Calculated properties

According to LDA on r2SCAN+rVV10 geometries, a free-standing (011) film of 8 cation layers cut from polar orthorhombic (Pca21) Hf0.5Zr0.5O2 (polar axis c, Hf and Zr in alternate planes, with 3 × (O replaced by NH) on each face per 37 Å² cell) (remark: not checked against measurements; includes the effect of the field from its faces' net charge; the bare film is only metastable; it may have no barrier to the lower form; only metastable) has an energy change from the bare film (per O replaced by NH, taking up NH3 and giving off H2O, negative if favorable) of 0.925 eV.
At the LDA on r2SCAN+rVV10 geometries level, a free-standing (001) film of 6 cation layers cut from tetragonal (P42/nmc) HfO2 (indexed on a 3.6 × 3.6 × 5.2 Å cell, with 1 × (3 O replaced by 2 N) on each face per 25 Å² cell) (remark: not checked against measurements; the film left that phase as it relaxed, and what it became depends on the search; the bare film is only metastable) shows an energy change from the bare film (per 3 O replaced by 2 N, taking up NH3 and giving off H2O, negative if favorable) of 5.012 eV.
According to r2SCAN+rVV10, an unsupported (101) nanosheet comprising 6 cationic layers of orthorhombic Pca21-ZrO<sub>2</sub> (P<sub>s</sub> along c, 1 × (F⁻ adsorbed on the + face, F replacing O on the − face) per cell of area 37 Å²) (remark: not checked against measurements; the bare film is only metastable) has an energy change from the bare film (per pair of charges put on the faces, taking up HF and giving off H2O, negative if favorable) of -3.872 eV and a change in ionisation energy from the bare film (from the bulk band edge, mean of both faces) of 0.76 eV.